At the r²SCAN level, AlGa$_{2}$In (space group P4/mmm) shows a width of the hyperbolic region of 0.00 eV and an avg. Im ε$_{inter}$ for λ from 800 to 2500 nm of 99.

At the r²SCAN level, RhBaO$_{3}$ (space group P6$_{3}$/mmc) shows a width of the hyperbolic region of 0.82 eV and an avg. Im ε$_{inter}$ for λ from 800 to 2500 nm of 0.25.

According to r²SCAN, BiPd$_{2}$Y (space group Pmmn) has a width of the hyperbolic region of 0.00 eV and an avg. Im ε$_{inter}$ for λ from 800 to 2500 nm of 36.

At the r²SCAN level, Mg$_{5}$Sc$_{2}$Y (space group I4/mmm) shows a width of the hyperbolic region of 0.00 eV and an avg. Im ε$_{inter}$ for λ from 800 to 2500 nm of 36.

According to r²SCAN, GaIn$_{5}$Mg$_{8}$ (space group I$\bar{4}$) has a width of the hyperbolic region of 0.00 eV and an avg. Im ε$_{inter}$ for λ from 800 to 2500 nm of 95.

According to r²SCAN, La$_{3}$SrGe$_{8}$ (space group P$\bar{4}$m2) has a width of the hyperbolic region of 0.00 eV and an avg. Im ε$_{inter}$ for λ from 800 to 2500 nm of 43.

According to r²SCAN, Ga$_{5}$AgMg$_{6}$ (space group Cmmm) has a width of the hyperbolic region of 0.00 eV and an avg. Im ε$_{inter}$ for λ from 800 to 2500 nm of 43.

According to r²SCAN, ZnPd$_{4}$La$_{2}$Ge$_{3}$ (space group P$\bar{4}$m2) has a width of the hyperbolic region of 0.00 eV and an avg. Im ε$_{inter}$ for λ from 800 to 2500 nm of 33.

According to r²SCAN, Ag$_{3}$Ba$_{2}$P$_{4}$ (space group Ibam) has a width of the hyperbolic region of 0.00 eV and an avg. Im ε$_{inter}$ for λ from 800 to 2500 nm of 4.1.

At the r²SCAN+rVV10 level, Te3Se (space group Cmmm) shows a width of the hyperbolic region of 0.00 eV and an avg. Im ε$_{inter}$ for λ from 800 to 2500 nm of 25.

According to r²SCAN, SnAg$_{2}$Ca (space group Pmmn) has a width of the hyperbolic region of 0.00 eV and an avg. Im ε$_{inter}$ for λ from 800 to 2500 nm of 26.

At the r²SCAN level, BaSrPd2Tl4 (space group Amm2) shows a width of the hyperbolic region of 0.00 eV and an avg. Im ε$_{inter}$ for λ from 800 to 2500 nm of 34.

According to r²SCAN, AgCu$_{4}$Ca$_{2}$Ge$_{3}$ (space group P$\bar{4}$m2) has a width of the hyperbolic region of 0.00 eV and an avg. Im ε$_{inter}$ for λ from 800 to 2500 nm of 32.

At the r²SCAN level, Rh$_{2}$HfCa (space group P4/mmm) shows a width of the hyperbolic region of 0.00 eV and an avg. Im ε$_{inter}$ for λ from 800 to 2500 nm of 38.

At the r²SCAN level, Ga$_{4}$Cu$_{6}$Sc (space group P$\bar{6}$m2) shows a width of the hyperbolic region of 0.00 eV and an avg. Im ε$_{inter}$ for λ from 800 to 2500 nm of 43.

According to r²SCAN+rVV10, La$_{4}$P$_{2}$SeCl (space group P2/m) has a width of the hyperbolic region of 0.00 eV and an avg. Im ε$_{inter}$ for λ from 800 to 2500 nm of 12.